Computed values

| Crystal | Space group | Case | Functional | Remark | Result |
|---|---|---|---|---|---|
| SrCu2O3 | Cmmm | Cd substituting for Sr, 1 in 6 | HSE | - | density of states N(E) averaged over approximately E_F ± 0.4 eV 0.241 states/eV per atom |
| hexagonal Y₂PtSi₃ | P6/mmm, no. 191 | Co substitutional on Pt, substitution level 1/4 | PBEsol+DMFT | - | largest lasting magnetic moment of any d shell in the paramagnetic regime 0.160 μB; largest instantaneous d-shell magnetic moment 1.379 μB |
| Co5PdNi6 | Cmmm | (010) surface, 10.4 Å film | r²SCAN | - | average nearest-neighbor distance 2.442 Å; film thickness (nucleus to nucleus) 8.965 Å; shortest nearest-neighbor distance 2.336 Å |
| HfIrSn | F-43m | (110) surface, 11.1 Å film | r²SCAN+SOC | doubtful: it includes the strain energy of another functional's geometry | surface energy per unit area 1.7 J m⁻² |
| trigonal Pt₂Si | P31m, no. 157 | Re substitutional on Pt (4-fold site), substitution level 1/18 | r²SCAN | - | substitution energy 2.0 eV |
| RbBi2Br7 | P-1 | (100) surface, 14.7 Å film | GGA-PBEsol | - | surface energy per unit area 0.2 J m⁻² |
| tetragonal PtPd₅Ag₄ | P4/mmm, no. 123 | (110) slab, d_slab = 7.9 Å | OFR2 | doubtful: it includes the strain energy of another functional's geometry | surface energy per unit area 1.5 J m⁻² |
| orthorhombic In₂BiTe | Cmcm, no. 63 | (001) slab, d_slab = 12.3 Å | GGA-PBEsol | doubtful | density of states N(E) averaged over approximately E_F ± 0.2 eV 0.306 states/eV per atom |
| orthorhombic In₄Se₃S | Imm2, no. 44 | neutral S-on-Se antisite (site 1 of 3), 32-atom supercell | HSE06+D3(BJ) | - | theoretical largest eigenvalue gap in the neighborhood of the Fermi level 1.286 eV; theoretical E_LUMO − E_HOMO 1.286 eV |
| GeTe | - | atomically thin sheet | r²SCAN+D3(BJ)-ATM | doubtful | electron affinity 3.5 eV |
| tetragonal rutile SnO₂ | - | As substitutional on O, substitution level 1/16 | PBEsol+D3 | - | largest atomic spin magnetic moment 0.288 μB |
| KAsS3 | P1 | Se substituting for S (2-fold site), 1 in 18 | PBEsol0 | - | theoretical largest eigenvalue gap in the neighborhood of the Fermi level 3.461 eV; theoretical E_LUMO − E_HOMO 3.461 eV |